Calculated properties

compound  system  theory  remark  result
2H-WSe2 (P63/mmc) with V on 12.5% of the W sites (2.0×10²¹ cm⁻³)  bulk layered crystal, periodic array of neutral dopants, at the undoped r2SCAN+rVV10 lattice, no spin-orbit coupling  LAK on r²SCAN+rVV10 geometries  not checked against measurements  doping-induced valence-band-edge shift ΔE_v for the lowest split component (minority spin) -0.712 eV; spectral weight of the lowest-energy component of the split valence band maximum in the minority-spin channel 12 %; minority-spin VB edge shift (doped − undoped), second-lowest split level 0.344 eV; minority-spin spectral weight of the second-lowest VBM sublevel 87 %
3C-SiC (F-43m) with Mg on 3.12% of the Si sites (1.5×10²¹ cm⁻³)  periodic array of neutral dopants, at the undoped r2SCAN lattice, no spin-orbit coupling  r2SCAN meta-GGA  not checked against measurements; its carriers are neither clearly free nor bound; the valence band edge is ill-defined  doping-induced valence-band-edge shift ΔE_v for the lowest split component (minority spin) -0.225 eV; spectral weight of the lowest-energy component of the split valence band maximum in the minority-spin channel 62 %; minority-spin VB edge shift (doped − undoped), second-lowest split level 0.598 eV; minority-spin spectral weight of the second-lowest VBM sublevel 36 %
Cd-substituted Ge (Fd-3m, dopant site fraction 3.12%, dopant density 1.4×10²¹ cm⁻³)  neutral dopants on a regular lattice, r2SCAN cell of the dopant-free crystal, SOC off, L valley used for the CBM  HSE06 on r²SCAN geometries  not checked against measurements  doping-induced shift of the lowest sublevel of the split valence band edge -0.874 eV; spectral weight carried by the lowest component of the split valence band maximum 18 %; valence band edge shift due to doping (second split component from the bottom) 0.463 eV; spectral weight in the next-to-lowest level arising from valence band edge splitting 79 %
Si3Ge:O (P-4m2, [O] = 7.5×10²⁰ cm⁻³, 6.25% of Ge sites)  ordered alloy, periodic array of neutral dopants, at the undoped r2SCAN lattice, site symmetry mm2, no spin-orbit coupling  TASK on r²SCAN geometries  not checked against measurements; the valence band edge is ill-defined  doping-induced shift of the lowest sublevel of the split valence band edge -0.212 eV; spectral weight carried by the lowest component of the split valence band maximum 71 %; valence band edge shift due to doping (second split component from the bottom) 0.738 eV; spectral weight in the next-to-lowest level arising from valence band edge splitting 20 %
4H-SiC:Bi (P63mc, 1.56% of C sites, [Bi] = 7.6×10²⁰ cm⁻³)  periodic supercell, dopant charge state q = 0, h site next to 4 Si, undoped r2SCAN cell parameters, site point group 3m, SOC not included  TASK on r²SCAN geometries  not checked against measurements; another form is close in energy, and other methods may prefer it; the valence band edge is ill-defined  doping-induced shift of the lowest sublevel of the split valence band edge -0.176 eV; spectral weight carried by the lowest component of the split valence band maximum 68 %; valence band edge shift due to doping (second split component from the bottom) 0.587 eV; spectral weight in the next-to-lowest level arising from valence band edge splitting 27 %
Si (Fd-3m) with Zn on 1.56% of the Si sites (7.7×10²⁰ cm⁻³)  periodic array of neutral dopants, at the undoped r2SCAN lattice, no spin-orbit coupling  HSE06 on r²SCAN geometries  not checked against measurements; its carriers are neither clearly free nor bound; the valence band edge is ill-defined  doping-induced valence-band-edge shift ΔE_v for the lowest split component (minority spin) -0.422 eV; spectral weight of the lowest-energy component of the split valence band maximum in the minority-spin channel 36 %; minority-spin VB edge shift (doped − undoped), second-lowest split level 0.546 eV; minority-spin spectral weight of the second-lowest VBM sublevel 62 %
F-43m phase of SiGe with Cd-for-Ge substitution at 6.25% of the Ge positions (doping level 1.5×10²¹ cm⁻³)  neutral dopants arranged periodically in an ordered alloy, fixed undoped r2SCAN cell, without spin-orbit interaction  TASK on r²SCAN geometries  not checked against measurements  doping-induced shift of the lowest sublevel of the split valence band edge -0.841 eV; spectral weight carried by the lowest component of the split valence band maximum 23 %; valence band edge shift due to doping (second split component from the bottom) 0.556 eV; spectral weight in the next-to-lowest level arising from valence band edge splitting 74 %
Zn2SnO4 (P4122) doped with 1.5×10^21 cm^-3 Zr on Zn sites (6.25% substitution)  periodic neutral impurity centers of point group 2, first coordination shell of 6 O, pristine r2SCAN lattice vectors, non-SOC calculation  TASK on r²SCAN geometries  not checked against measurements; another form is close in energy, and other methods may prefer it  doping-induced shift of the lowest sublevel of the split valence band edge -0.433 eV; spectral weight carried by the lowest component of the split valence band maximum 10 %; valence band edge shift due to doping (second split component from the bottom) -0.117 eV; spectral weight in the next-to-lowest level arising from valence band edge splitting 45 %; energy shift with doping of the third-lowest level split from the valence band edge 0.032 eV; spectral weight of the third-lowest split valence-band-edge level 28 %
2H-MoSe2 (P63/mmc) with N on 1% of the Se sites (3.2×10²⁰ cm⁻³)  bulk layered crystal, periodic array of neutral dopants, at the undoped r2SCAN+rVV10 lattice, no spin-orbit coupling  r²SCAN on r²SCAN+rVV10 geometries  not checked against measurements; its carriers are neither clearly free nor bound; the valence band edge is ill-defined  doping-induced valence-band-edge shift ΔE_v for the lowest split component (minority spin) -0.233 eV; spectral weight of the lowest-energy component of the split valence band maximum in the minority-spin channel 38 %; minority-spin VB edge shift (doped − undoped), second-lowest split level 0.197 eV; minority-spin spectral weight of the second-lowest VBM sublevel 60 %
Si3Ge:Zn (P-4m2, [Zn] = 7.5×10²⁰ cm⁻³, 6.25% of Ge sites)  neutral dopants arranged periodically in an ordered alloy, fixed undoped r2SCAN cell, without spin-orbit interaction  LAK on r²SCAN geometries  not checked against measurements  doping-induced shift of the lowest sublevel of the split valence band edge -0.656 eV; spectral weight carried by the lowest component of the split valence band maximum 16 %; valence band edge shift due to doping (second split component from the bottom) 0.277 eV; spectral weight in the next-to-lowest level arising from valence band edge splitting 83 %
R3m InGaZnO4 with 11.1% of the Zn atoms replaced by Mn (1.4×10²¹ cm⁻³)  Ga and Zn ordered into separate layers, periodic impurities in the neutral charge state, lattice vectors from r2SCAN before doping, SOC off  r2SCAN meta-GGA  not checked against measurements; the valence band edge is ill-defined  dopant-induced shift ΔE of the lowest-lying sublevel of the majority-spin valence-band edge -0.195 eV; spectral wt. (lowest VB-edge sublevel, maj. spin) 62 %; energy of the second-lowest majority-spin VBM-derived level relative to the undoped VBM 1.252 eV; spectral weight of the 2nd-lowest sublevel of the split VB edge for majority spin 28 %
GaAs (F-43m) with Hg replacing 3.12% of the Ga atoms (6.9×10²⁰ cm⁻³)  periodic neutral impurities, r2SCAN lattice of the undoped host, spin-orbit coupling neglected  r2SCAN meta-GGA  not checked against measurements  doping-induced shift of the lowest sublevel of the split valence band edge -0.646 eV; spectral weight carried by the lowest component of the split valence band maximum 9 %; valence band edge shift due to doping (second split component from the bottom) 0.148 eV; spectral weight in the next-to-lowest level arising from valence band edge splitting 89 %
GaN (hexagonal, P63mc) with 6.25% Hg occupancy on the Ga site (2.7×10²¹ cm⁻³)  periodic neutral impurities, r2SCAN lattice of the undoped host, spin-orbit coupling neglected  r2SCAN meta-GGA  not checked against measurements; the valence band edge is ill-defined  dopant-induced shift ΔE of the lowest-lying sublevel of the majority-spin valence-band edge -0.285 eV; spectral wt. (lowest VB-edge sublevel, maj. spin) 27 %; energy of the second-lowest majority-spin VBM-derived level relative to the undoped VBM 0.160 eV; spectral weight of the 2nd-lowest sublevel of the split VB edge for majority spin 62 %
R3m InGaZnO4 with 25% of the Zn atoms replaced by Ge (3.1×10²¹ cm⁻³)  periodically doped crystal, Ga and Zn segregated by layer, neutral dopants in a C_s configuration, cell held at the pristine r2SCAN size and shape, no spin-orbit interaction  r2SCAN meta-GGA  not checked against measurements; the host is distorted throughout the cell; the valence band edge is ill-defined  doping-induced shift of the lowest sublevel of the split valence band edge -1.237 eV; spectral weight carried by the lowest component of the split valence band maximum 9 %; valence band edge shift due to doping (second split component from the bottom) -0.403 eV; spectral weight in the next-to-lowest level arising from valence band edge splitting 12 %; energy shift with doping of the third-lowest level split from the valence band edge 0.020 eV; spectral weight of the third-lowest split valence-band-edge level 10 %
cubic SrTiO3 (Pm-3m) with Ce on 12.5% of the Ti sites (2.1×10²¹ cm⁻³)  periodic array of neutral dopants, at the undoped r2SCAN lattice, no spin-orbit coupling  LAK on r²SCAN geometries  not checked against measurements; forms that distort the whole host were lower  doping-induced shift of the lowest sublevel of the split valence band edge -0.197 eV; spectral weight carried by the lowest component of the split valence band maximum 9 %; valence band edge shift due to doping (second split component from the bottom) -0.090 eV; spectral weight in the next-to-lowest level arising from valence band edge splitting 89 %
Zn2SnO4 (P4122) doped with 1.5×10^21 cm^-3 In on Zn sites (6.25% substitution)  periodic neutral impurity centers of point group 2, first coordination shell of 6 O, pristine r2SCAN lattice vectors, non-SOC calculation  HSE06 on r²SCAN geometries  not checked against measurements; another form is close in energy, and other methods may prefer it  doping-induced shift of the lowest sublevel of the split valence band edge -0.224 eV; spectral weight carried by the lowest component of the split valence band maximum 15 %; valence band edge shift due to doping (second split component from the bottom) -0.050 eV; spectral weight in the next-to-lowest level arising from valence band edge splitting 51 %; energy shift with doping of the third-lowest level split from the valence band edge 0.007 eV; spectral weight of the third-lowest split valence-band-edge level 27 %